When RbK2LaCl6 (R3) (+3% uniaxial strain along [0001]) is calculated with DFT-r2SCAN, the mean atomic volume is 36.5 Å³ per atom.